Calculated properties

Formula, Symmetry, Case, Method, Remark, Result
orthorhombic Fe3Co5, Amm2, ε_biax = -1.2% in the (001) plane, PBEsol, -, unit-cell parameter a 4.046 Å; b-axis lattice constant 4.849 Å; length of lattice vector c 8.644 Å; D_calc 9.052 g/cm3; average distance from each atom to its closest neighbor 2.416 Å; shortest Fe–neighbor distance in the first coordination shell 2.418 Å
trigonal NbSiC2, P3m1, -, PET-OMAD-S (machine-learned potential), -, lowest optical-branch frequency at the BZ center (negative for an imaginary mode) 45.82 cm-1
CsCl-type CaPd, -, -, PBE+SOC, doubtful, average vF 6.304 10⁵ m/s
monoclinic Ti2Nb2MoN5, Cm, ε_biax = +2.4% in the (001) plane, PBEsol, -, d_max from Ti to its first coordination shell 2.191 Å; out-of-plane strain ε⊥ for the (001) orientation -1.794 %